Simulation summary

Calculations on Ni (space group No. 194) with DFT (r2SCAN) yield an interband ε_2 averaged over 800–2500 nm of 44. With DFT (r2SCAN), we obtain for Sc₂InGe₂ (space group No. 127) an interband ε_2 averaged over 800–2500 nm of 31. Calculations on Ca₂Ni₄Ge₃As (space group No. 99) with DFT (r2SCAN) yield an interband ε_2 averaged over 800–2500 nm of 20. Calculations on LaCo₂P₂ (space group No. 129) with DFT (r2SCAN) yield an interband ε_2 averaged over 800–2500 nm of 25. Calculations on WMo₁₁ (space group No. 71) with DFT (r2SCAN) yield an interband ε_2 averaged over 800–2500 nm of 19. With DFT (r2SCAN), we obtain for RhGa₂ (space group No. 62) an interband ε_2 averaged over 800–2500 nm of 13. Calculations on PuNi5 (space group P6/mmm) with DFT (r2SCAN) yield an interband ε_2 averaged over 800–2500 nm of 51. Calculations on Pd2ZnSi2 (space group C2/m) with DFT (r2SCAN) yield an interband ε_2 averaged over 800–2500 nm of 14.